According to r2SCAN+D3(BJ), TiSnPtTe6 in P3m1 has a crystal density of 7.318 g cm⁻³, an average nearest-neighbor distance of 2.802 Å, a unit cell dimension a of 4.004 Å, a c-axis length of 18.43 Å and a mean Te-site bond distance (CN = 3) of 2.804 Å.
According to DFT (r2SCAN), BaSrCa2Ni4Si4 in I4mm has a crystal density of 4.024 g cm⁻³, an average nearest-neighbor distance of 2.573 Å, a unit cell dimension a of 5.665 Å, a c-axis length of 16.77 Å, a mean Ba–neighbor distance (8 nearest neighbors) of 3.407 Å and a mean Sr–neighbor distance (8 nearest neighbors) of 3.244 Å.
At the hybrid DFT (HSE06) level, Cl6Cs3In in R-3 shows a crystal density of 3.175 g cm⁻³, an average nearest-neighbor distance of 2.821 Å, a unit cell dimension a of 8.342 Å, a c-axis length of 18.91 Å and a mean Cs–neighbor distance (6 nearest neighbors) of 3.523 Å.
According to hybrid DFT (HSE06), I6KRb2Y in R-3 has a crystal density of 3.507 g cm⁻³, an average nearest-neighbor distance of 3.217 Å, a unit cell dimension a of 9.050 Å, a c-axis length of 21.23 Å, a mean Rb–neighbor distance (6 nearest neighbors) of 3.778 Å and a mean K–neighbor distance (6 nearest neighbors) of 3.529 Å.
At the DFT (r2SCAN) level, Pd2TaV2 in Fmmm shows a crystal density of 11.04 g cm⁻³, an average nearest-neighbor distance of 2.617 Å, a mean Ta–neighbor distance (14 nearest neighbors) of 2.868 Å and a mean V–neighbor distance (14 nearest neighbors) of 2.859 Å.
At the DFT (r2SCAN) level, Li2NaInI4 in P2/m shows a crystal density of 4.162 g cm⁻³, an average nearest-neighbor distance of 3.117 Å, a unit cell dimension a of 7.783 Å, a unit-cell parameter b of 4.456 Å, a c-axis length of 8.010 Å and a β (conventional cell) of 108.7 °.
At the DFT (r2SCAN) level, Ag2Ni5Pd3 in C2 shows a crystal density of 10.24 g cm⁻³, an average nearest-neighbor distance of 2.600 Å, a unit cell dimension a of 4.564 Å, a unit-cell parameter b of 13.56 Å, a c-axis length of 4.562 Å and a β (conventional cell) of 107.8 °.
At the DFT (r2SCAN) level, Ag2BGaS3Se in P1 shows a crystal density of 5.027 g cm⁻³, an average nearest-neighbor distance of 2.154 Å, a unit cell dimension a of 5.598 Å, a unit-cell parameter b of 5.771 Å, a c-axis length of 6.206 Å and an average S nearest-neighbor distance of 1.931 Å.
According to DFT (r2SCAN), V2O in P-3m1 has a crystal density of 6.279 g cm⁻³, an average nearest-neighbor distance of 2.072 Å, a unit cell dimension a of 2.675 Å, a c-axis length of 5.032 Å and a mean V-site bond distance (CN = 3) of 2.072 Å.
At the DFT (r2SCAN) level, In7AlN4P4 in P3m1 shows a crystal density of 5.345 g cm⁻³, an average nearest-neighbor distance of 2.280 Å, a unit cell dimension a of 3.799 Å and a c-axis length of 25.12 Å.
At the DFT (r2SCAN) level, CGeV2 in R3m shows a crystal density of 6.625 g cm⁻³, an average nearest-neighbor distance of 2.172 Å, a unit cell dimension a of 2.968 Å, a c-axis length of 18.39 Å and a shortest interatomic distance involving V of 2.026 Å. In experiments on CGeV2 (P63/mmc), the density is 6.49 g/cm³ (theoretical density from lattice parameters).
According to DFT (r2SCAN), Br6HgInNa in P312 has a crystal density of 4.851 g cm⁻³, an average nearest-neighbor distance of 2.749 Å, a unit cell dimension a of 7.014 Å, a c-axis length of 6.571 Å and a mean Na-site bond distance (CN = 6) of 3.020 Å.